Simulation summary

DFT (r2SCAN) predicts that Hf2ZrO (Cmmm) has a calculated density of 11.12 g/cm³, a ΔE vs. competing phases of 15 meV/atom, a cohesive energy E$_{c}$ of 6.78 eV atom⁻¹ and a total DOS at the Fermi energy of 0.43 per eV per atom.

DFT (r2SCAN) predicts that In3GeO6 (R-3) has a calculated density of 6.77 g/cm³, a ΔE vs. competing phases of 132 meV/atom, a cohesive energy E$_{c}$ of 4.48 eV atom⁻¹ and a total DOS at the Fermi energy of 0.09 per eV per atom.

DFT (r2SCAN) predicts that tetragonal Cu$_{3}$AsTe$_{4}$ (I-42m) has a calculated density of 6.08 g/cm³, a ΔE vs. competing phases of 7 meV/atom, a cohesive energy E$_{c}$ of 3.02 eV atom⁻¹ and a total DOS at the Fermi energy of 0.29 per eV per atom.

DFT (r2SCAN) predicts that tetragonal Ti$_{2}$CrB$_{2}$ (P4/mbm) has a calculated density of 5.23 g/cm³, a ΔE vs. competing phases of 42 meV/atom, a cohesive energy E$_{c}$ of 5.72 eV atom⁻¹ and a total DOS at the Fermi energy of 0.41 per eV per atom.

DFT (r2SCAN) predicts that tetragonal LaPtAl$_{3}$ (I4mm) has a calculated density of 6.75 g/cm³, a ΔE vs. competing phases of -17 meV/atom, a cohesive energy E$_{c}$ of 5.00 eV atom⁻¹ and a total DOS at the Fermi energy of 0.48 per eV per atom.

r²SCAN+rVV10 predicts that tetragonal Sr$_{8}$Sb$_{4}$OF$_{2}$ (I4/mmm) has a calculated density of 4.31 g/cm³, a ΔE vs. competing phases of 137 meV/atom and a cohesive energy E$_{c}$ of 4.09 eV atom⁻¹.

DFT (r2SCAN) gives Cu2SiSe2S (Cmc21) a calculated density of 4.90 g/cm³, a ΔE vs. competing phases of 32 meV/atom and a cohesive energy E$_{c}$ of 3.81 eV atom⁻¹.

r²SCAN+rVV10 predicts that tetragonal ordered In$_{0.5}$Al$_{0.5}$Te (I4/mcm) has a calculated density of 5.44 g/cm³, a ΔE vs. competing phases of -10 meV/atom and a cohesive energy E$_{c}$ of 3.30 eV atom⁻¹.

DFT (r2SCAN) predicts that monoclinic Gd$_{2}$ZrO$_{5}$ (C2/c) has a calculated density of 7.17 g/cm³, a ΔE vs. competing phases of 64 meV/atom and a cohesive energy E$_{c}$ of 7.19 eV atom⁻¹.

DFT (r2SCAN) predicts that triclinic ScTe$_{5}$ (P-1) has a calculated density of 5.37 g/cm³, a ΔE vs. competing phases of 117 meV/atom and a cohesive energy E$_{c}$ of 3.05 eV atom⁻¹.

DFT (r2SCAN) predicts that Sm2Pd2In (P4/mbm) has a calculated density of 9.12 g/cm³, a ΔE vs. competing phases of -17 meV/atom and a total DOS at the Fermi energy of 0.54 per eV per atom.

r²SCAN+rVV10 predicts that rhombohedral LiHfS$_{2}$ (R3m) has a calculated density of 5.88 g/cm³, a ΔE vs. competing phases of 80 meV/atom, a cohesive energy E$_{c}$ of 5.28 eV atom⁻¹ and a total DOS at the Fermi energy of 0.31 per eV per atom.

r²SCAN+rVV10 gives tetragonal SrTi$_{2}$Bi$_{2}$O (P4/mmm) a calculated density of 7.48 g/cm³, a ΔE vs. competing phases of 28 meV/atom, a cohesive energy E$_{c}$ of 4.66 eV atom⁻¹ and a total DOS at the Fermi energy of 0.22 per eV per atom.

DFT (PBEsol) predicts that LiSr3Tl (Cmcm) has a calculated density of 4.28 g/cm³, a ΔE vs. competing phases of 15 meV/atom and a total DOS at the Fermi energy of 0.83 per eV per atom.

DFT (r2SCAN) predicts that LiTi4N5 (C2/m) has a calculated density of 4.78 g/cm³, a ΔE vs. competing phases of 8 meV/atom, a cohesive energy E$_{c}$ of 6.21 eV atom⁻¹ and a total DOS at the Fermi energy of 0.29 per eV per atom.

DFT (r2SCAN) predicts that orthorhombic TcSb$_{2}$ (Pnnm) has a calculated density of 8.42 g/cm³, a ΔE vs. competing phases of 38 meV/atom, a cohesive energy E$_{c}$ of 3.84 eV atom⁻¹ and a total DOS at the Fermi energy of 0.31 per eV per atom.

rev-vdW-DF2 gives hexagonal Ti$_{3}$SiC$_{2}$ (P6$_{3}$/mmc) a calculated density of 4.54 g/cm³, a ΔE vs. competing phases of -25 meV/atom and a total DOS at the Fermi energy of 0.37 per eV per atom. Experiment gives Ti3SiC2 (P63/mmc) a density of 4.52 g/cm³ (theoretical (X-ray) density).

DFT (r2SCAN) predicts that Sr2Au6Si3 (R-3c) (no spin) has a calculated density of 11.04 g/cm³, a cohesive energy E$_{c}$ of 3.91 eV atom⁻¹ and a total DOS at the Fermi energy of 0.41 per eV per atom.

r²SCAN+rVV10 predicts that trigonal AuSn$_{3}$Se$_{2}$ (P-3m1) has a calculated density of 7.97 g/cm³, a ΔE vs. competing phases of 71 meV/atom, a cohesive energy E$_{c}$ of 3.56 eV atom⁻¹ and a total DOS at the Fermi energy of 0.28 per eV per atom.

DFT (r2SCAN) gives tetragonal PbLaO (P4/nmm) a calculated density of 8.26 g/cm³, a ΔE vs. competing phases of -48 meV/atom, a cohesive energy E$_{c}$ of 5.54 eV atom⁻¹ and a total DOS at the Fermi energy of 0.21 per eV per atom.

r²SCAN+rVV10 predicts that orthorhombic Rb$_{2}$PtS$_{2}$ (Immm) has a calculated density of 5.53 g/cm³, a ΔE vs. competing phases of -117 meV/atom and a cohesive energy E$_{c}$ of 3.87 eV atom⁻¹.

DFT (r2SCAN) predicts that orthorhombic Gd$_{3}$AsO$_{7}$ (Pnma) has a calculated density of 7.82 g/cm³, a ΔE vs. competing phases of 33 meV/atom and a cohesive energy E$_{c}$ of 6.23 eV atom⁻¹.

DFT (r2SCAN) gives monoclinic Na$_{6}$Ge$_{2}$S$_{7}$ (C2/c) a calculated density of 2.44 g/cm³, a ΔE vs. competing phases of -12 meV/atom and a cohesive energy E$_{c}$ of 3.42 eV atom⁻¹.

DFT (r2SCAN) predicts that orthorhombic Ta$_{4}$NbB$_{6}$ (Cmmm) has a calculated density of 12.47 g/cm³, a ΔE vs. competing phases of 0 meV/atom, a cohesive energy E$_{c}$ of 7.71 eV atom⁻¹ and a total DOS at the Fermi energy of 0.23 per eV per atom.

DFT (r2SCAN) gives SrAlTaO5 (C2/c) a calculated density of 5.87 g/cm³, a ΔE vs. competing phases of 9 meV/atom and a cohesive energy E$_{c}$ of 6.76 eV atom⁻¹.

OFR2 gives tetragonal Ta$_{2}$Mn (I4/mmm) a calculated density of 15.12 g/cm³ and a total DOS at the Fermi energy of 0.37 per eV per atom.

DFT (r2SCAN) predicts that CuZr2S4 (Fd-3m) has a calculated density of 4.41 g/cm³, a ΔE vs. competing phases of -1 meV/atom, a cohesive energy E$_{c}$ of 5.42 eV atom⁻¹ and a total DOS at the Fermi energy of 0.40 per eV per atom.

r²SCAN+U predicts that CrGeSbO6 (P42nm) has a calculated density of 6.15 g/cm³ and a ΔE vs. competing phases of -1 meV/atom.

DFT (r2SCAN) gives tetragonal BiZr$_{2}$O$_{2}$ (I4/mmm) a calculated density of 8.63 g/cm³, a ΔE vs. competing phases of 67 meV/atom, a cohesive energy E$_{c}$ of 6.24 eV atom⁻¹ and a total DOS at the Fermi energy of 0.30 per eV per atom.

DFT (r2SCAN) predicts that monoclinic Cu$_{2}$MnTe$_{3}$ (P2$_{1}$/m) has a calculated density of 6.35 g/cm³, a ΔE vs. competing phases of 18 meV/atom, a cohesive energy E$_{c}$ of 3.22 eV atom⁻¹ and a total DOS at the Fermi energy of 0.39 per eV per atom.

DFT (r2SCAN) gives Rb2HgSnSe4 (I-42m) a calculated density of 5.36 g/cm³, a ΔE vs. competing phases of -9 meV/atom and a cohesive energy E$_{c}$ of 2.79 eV atom⁻¹.

r²SCAN+rVV10 predicts that Ca2YSe3 (P-3m1) has a calculated density of 4.53 g/cm³, a ΔE vs. competing phases of 10 meV/atom, a cohesive energy E$_{c}$ of 5.04 eV atom⁻¹ and a total DOS at the Fermi energy of 0.23 per eV per atom.